Computed values

PBE+D3(BJ) gives tetragonal Cs₂RbI₃ (I4/mmm) a directional harmonic mean hole mass ⟨1/mh*⟩⁻¹ of 1.259 m₀. DFT (LDA) gives trigonal KAlMo₂O₈ (P3̄m1) (-1.2% biaxial strain in the (0001) plane) (remark: doubtful) a directional harmonic mean hole mass ⟨1/mh*⟩⁻¹ of 2.489 m₀. DFT-PBEsol gives orthorhombic ordered Ge₀.₂₅Sn₀.₇₅O₂ (Immm) a directional harmonic mean hole mass ⟨1/mh*⟩⁻¹ of 1.370 m₀. PBEsol+D3(BJ) predicts that trigonal AlBN₂ (P3m1) (-1% uniaxial strain along [11-20]) has a directional harmonic mean hole mass ⟨1/mh*⟩⁻¹ of 0.861 m₀, a strain energy Es of 0.987 meV per atom and a uniaxial tensile stress (negative in compression) of -3.864 GPa. revTPSS gives tetragonal BaAl₂HfO₆ (P4/mmm) (remark: doubtful) a directional harmonic mean hole mass ⟨1/mh*⟩⁻¹ of 1.862 m₀. DFT-PBE predicts that Ba2TiPbO6 (P4mm) (remark: doubtful) has a directional harmonic mean hole mass ⟨1/mh*⟩⁻¹ of 1.262 m₀. DFT (LDA) predicts that orthorhombic Sr₂HfTiO₆ (Amm2) (-2% biaxial strain in the (001) plane) has a directional harmonic mean hole mass ⟨1/mh*⟩⁻¹ of 1.429 m₀. LAK predicts that orthorhombic InVO₄ (Cmmm) has a directional harmonic mean hole mass ⟨1/mh*⟩⁻¹ of 1.964 m₀. DFT-PBEsol gives MgZn3Se2Te2 (P3m1) (+2.4% biaxial strain in the (0001) plane) a directional harmonic mean hole mass ⟨1/mh*⟩⁻¹ of 0.311 m₀, a strain energy Es of 8.614 meV per atom and an average of the two in-plane principal stresses (tension taken as positive) of 2.204 GPa. DFT-PBE gives trigonal WMo₂S₄Se₂ (P3m1) a directional harmonic mean hole mass ⟨1/mh*⟩⁻¹ of 0.929 m₀. DFT-PBEsol gives monoclinic ordered Ga₀.₅Al₁.₅O₃ (Cm) (+1.6% uniaxial strain along [001], other dimensions held) a directional harmonic mean hole mass ⟨1/mh*⟩⁻¹ of 3.464 m₀, a strain energy Es of 2.615 meV per atom and a uniaxial tensile stress (negative in compression) of 5.779 GPa. DFT-PBEsol gives tetragonal LiNaIn₂Se₄ (I4̄) a directional harmonic mean hole mass ⟨1/mh*⟩⁻¹ of 0.480 m₀. PBEsol+D3(BJ) predicts that cubic Li₆MgF₈ (Fm3̄m) has a directional harmonic mean hole mass ⟨1/mh*⟩⁻¹ of 3.545 m₀. DFT-PBEsol gives cubic ordered AlSb₀.₇₅As₀.₂₅ (P4̄3m) a directional harmonic mean hole mass ⟨1/mh*⟩⁻¹ of 0.175 m₀. DFT-PBEsol gives cubic PbSrTi₂O₆ (Fm3̄m) (remark: doubtful) a directional harmonic mean hole mass ⟨1/mh*⟩⁻¹ of 1.349 m₀. DFT (LDA) predicts that monoclinic Sc₂TaNbO₈ (P2) (+2.4% uniaxial strain along [100], other dimensions held) (remark: doubtful) has a directional harmonic mean hole mass ⟨1/mh*⟩⁻¹ of 2.646 m₀.